We ran r2SCAN on a Si vacancy with added 2 H near the interface of pseudomorphic Si0.75Ge0.25 on Si(001) (distance from interface 1 into the Si0.75Ge0.25: 3.4 Å) (remark: one site in one model; not checked against measurements) and found that its binding energy (positive if bound) relative to 2 separate atoms of interstitial H 8.3 Å into the Si0.75Ge0.25 (Fermi level at mid-gap of Si0.75Ge0.25) is 4.14 eV and its binding energy (positive if bound) relative to 2 separate atoms of interstitial H 8.3 Å into the Si0.75Ge0.25 (Fermi level at the CBM of Si0.75Ge0.25) is 3.09 eV.